1. trigonal W4S3Se4Te in #156, at 1.5 GPa: rev-vdW-DF2 theoretical E_g 0.50 eV
2. ferroelectric orthorhombic HfO2, -2% uniaxial strain along [100]: GGA-PBEsol ε(0) 20.8; vs experiment: HfO2 (orthorhombic ferroelectric, Pca21): static permittivity = 30 (approximate value, polycrystalline film)
3. TaSiC2 in P63mc: r²SCAN density of states within about 0.2 eV of the Fermi energy 0.345 states/eV per atom
4. monoclinic Mg2ZnO3 (magnesium zinc oxide) in #12, +1.5% biaxial strain in the (001) plane: GGA-PBE atomic volume 10.0 Å³ per atom
5. ScInSiGeO7 in P1: GGA-PBEsol theoretical smallest direct gap 3.229 eV
6. monoclinic InBAl2As4 in #6: PET-MAD-S 1.6 (machine-learned potential) enthalpy of formation -0.27 eV per atom
7. tetragonal ZrPbO2I2 in #99: HSE06@PBE theoretical E_g 2.06 eV
8. trigonal MgHgZn2O4 (magnesium mercury zinc oxide) in #156: LDA atomic volume 12.4 Å³ per atom
9. hexagonal ReWS2Te2 in #187: PBE+D3(BJ) density of states within about 0.2 eV of the Fermi energy 0.403 states/eV per atom
10. RuPt in P4/mmm, -0.8% biaxial strain in the (001) plane: r²SCAN density of states within about 0.2 eV of the Fermi energy 1.311 states/eV per atom, average band velocity magnitude at E_F 4.949 10⁵ m/s, strain energy E_s 2.638 meV/atom, mean in-plane stress σ_∥ (positive = tensile) -3.644 GPa
11. orthorhombic Fe2CoMnNi4 intermetallic in #47: SevenNet-0 (machine-learned potential) atomic volume 11.3 Å³ per atom
12. tetragonal InGaAl2Sb4 (indium gallium aluminum antimonide) in #115: r²SCAN+rVV10 theoretical E_g 0.68 eV
13. ReSSe in P-3m1: PBE+D3(BJ) bulk modulus K 55 GPa
14. hexagonal TiSiC2 in #186, +3% biaxial strain in the (0001) plane: GGA-PBEsol atomic volume 12.1 Å³ per atom
15. orthorhombic Fe2CoPd intermetallic in #65, +2% biaxial strain in the (010) plane, other dimensions held: GGA-PBEsol (remark: doubtful) strain energy E_s 11.38 meV/atom
16. beta-Si3N4, +2% uniaxial strain along [0001], other dimensions held: GFN1-xTB (tight binding) strain energy E_s 5.171 meV/atom, σ (uniaxial, tension positive) 7.165 GPa
17. wurtzite AlP in P63mc: GGA-PBE theoretical E_g 1.96 eV; vs experiment: AlP (F-43m): band gap = 2.52 eV
18. tetragonal RuCu2Al6 intermetallic in #139: LDA atomic volume 15.7 Å³ per atom
19. cubic TiPtSi (titanium platinum silicide) in #216, -1.6% biaxial strain in the (001) plane: GGA-PBE strain energy E_s 5.577 meV/atom, mean in-plane stress σ_∥ (positive = tensile) -3.277 GPa
20. rhombohedral Pb4SSe2Te in #160, +0.5% biaxial strain in the (0001) plane: GFN1-xTB (tight binding) strain energy E_s 0.313 meV/atom, mean in-plane stress σ_∥ (positive = tensile) 0.373 GPa
21. orthorhombic SnTi2O6 (tin titanium oxide) in #21, on the lattice of GeTi2O6: GGA-PBE (remark: without LO-TO splitting) highest-frequency Γ mode without LO–TO splitting 1020 1/cm
22. WOSe in P-6m2, -4.5% uniaxial strain along [0001], other dimensions held: rev-vdW-DF2 (remark: without LO-TO splitting) highest-frequency Γ mode without LO–TO splitting 675 1/cm
23. β-SrBr2: r²SCAN G_H 11.11 GPa, Young's modulus E in the Hill approximation 29.83 GPa, single-crystal elastic constant C11 63.90 GPa, single-crystal elastic constant C12 15.31 GPa, single-crystal elastic constant C44 6.18 GPa
24. In7Sn in P-6m2: PET-MAD-S 1.6 (machine-learned potential) (remark: without LO-TO splitting) highest-frequency Γ mode without LO–TO splitting 112 1/cm